DFT results

Mn at the In position in bixbyite indium sesquioxide (Ia-3) (charge 0, spin 2, on the In site with 6 O at a mean 2.19 Å, about C2 symmetry, nucleus: In with 6 O at 2.16 to 2.24 Å, 3.75 Å from the atom with the most spin, mean of 2 alike) was studied in hybrid DFT (HSE06), where its indium-115 quadrupole coupling constant eQV_zz/h equals 158 MHz, its η_Q equals 0.42, its local spin population from Voronoi analysis equals 0.002 electrons, its local s-channel spin population (PAW-sphere projection) equals 0.002 electrons and its p-projected spin magnetization within the atom's PAW sphere equals 0.001 electrons.
Al at the Zn position neighboring a Zn vacancy in indium gallium zinc oxide (P2/m) (Ga and Zn ordered in rows, charge 0, spin 1/2, about C1 symmetry, nucleus: In with 6 O at 2.10 to 2.28 Å, 4.62 Å from the atom with the most spin) was studied in PBEsol on HSE06 geometries (remark: this charge is never the stable one), where its indium-115 quadrupole coupling constant eQV_zz/h equals 210 MHz and its local spin population from Voronoi analysis equals 0.000 electrons.